| formula | space group | theory | remark | result | experiment |
|---|---|---|---|---|---|
| RaHfN$_{2}$ | I-42d | DD-RSH-CAM with spin-orbit coupling | - | calculated band gap 2.6 eV | - |
| (0001)-oriented SrCdHf$_{2}$O$_{6}$ surface | R-3 | the study of adsorption in HSE06+D4 (starting from r2SCAN's structures) | - | adsorption energy of F by HSE06+D4 2.26 eV | - |
| ZrTiN$_{2}$ | R-3m | DFT-PBEsol | - | volume 11 Å³ per atom | - |
| SrNdScGeO$_{6}$ | Pc | DFT-HSE06 | 4f levels left out | calculated least direct gap 6.18 eV | - |
| CsBa2CaGe4 | Pmmn | DFT-r2SCAN | - | net moment 0.0 μB per atom | - |
| NaSr2Zr2Zn8 | R3m | DFT-PBEsol | - | net moment 0.0 μB per atom | - |
| Ga$_{3}$AlN$_{4}$ | Pm | DFT-r2SCAN | - | bulk modulus 201 GPa | - |
| Sr$_{16}$Co$_{7}$PtMo$_{8}$O$_{48}$ | P-1 | r2SCAN+U | - | energy of formation -2.5 eV per atom | - |
| Ca$_{3}$PdSnO$_{6}$ | C2/c | DFT-HSE06 | - | calculated band gap 3.6 eV | - |
| (1 1 0)-oriented Ga$_{7}$AlSb$_{8}$ surface | F-43m | DFT-r2SCAN | on the Ga3AlSb4 side of (110), C next to Al, H to Al and Sb | barrier to splitting adsorbed CH4 in r2SCAN 1.52 eV; barrier to splitting gaseous CH4 in r2SCAN 1.44 eV; energy of CH4's fragments side by side in r2SCAN 0.49 eV; transition-state energy for splitting CH4 in r2SCAN 1.44 eV | - |
| (1 1 0)-oriented Fe$_{4}$Ni$_{5}$Al$_{10}$ surface | P4/m | DFT-r2SCAN | - | surface energy 2.0 J/m² | - |
| LiCa$_{7}$Cu$_{16}$O$_{32}$ | P1 | r2SCAN+U | - | density 4.95 g/cm³; energy above competing phases 34 meV/atom; states at Fermi level 0.26 per eV per atom | - |
| Y$_{12}$RuGe$_{8}$Si$_{3}$ | Amm2 | DFT-r2SCAN | - | energy of formation -0.9 eV per atom | - |
| (0 0 1)-oriented SrAcAlTiO$_{6}$ surface | P4$_{2}$/mmc | DFT-r2SCAN | - | surface energy 1.5 J/m² | - |
| (2 1 1)-oriented RaTiO$_{3}$ surface | Pm-3m | r2SCAN+rVV10 | - | ionization potential 5.9 eV | - |
| TlLa$_{2}$SbO$_{6}$ | P2$_{1}$/c | DFT-r2SCAN | - | net moment 0.0 μB per atom | - |
| TlCuZn$_{6}$Be$_{6}$S$_{14}$ | R3 | an optimally tuned hybrid with spin-orbit coupling | - | calculated band gap 2.6 eV | - |
| (10-12)-oriented hexagonal diamond Si surface | P6$_{3}$/mmc | DFT-r2SCAN | - | surface energy 1.7 J/m² | Si (Fd-3m): surface energy 1.23 J/m² ({111} implied) |
| MgCo$_{2}$Ge$_{2}$ | I4/mmm | DFT-r2SCAN | - | density 6.49 g/cm³; energy above competing phases 84 meV/atom; cohesive energy 3.87 eV/atom; states at Fermi level 0.38 per eV per atom | - |
| YHf$_{6}$N$_{9}$ | R-3 | DFT-PBEsol | - | volume 14 Å³ per atom | - |
| YTe$_{2}$ | C2/m | DFT-HSE06 | - | calculated least direct gap 1.55 eV; calculated band gap with spin-orbit coupling 0.71 eV | - |
| B3 ZnO | - | DD-r2SCANH with spin-orbit coupling | - | calculated band gap 3.2 eV | band gap 3.27 eV (zinc blende) |
| Sr$_{16}$Co$_{7}$PdMo$_{8}$O$_{48}$ | P-1 | r2SCAN+U | - | shear modulus 61 GPa; Young's modulus 159 GPa | - |
| Ni$_{2}$SiP$_{5}$ | C2/m | DFT-r2SCAN | - | volume 15 Å³ per atom | - |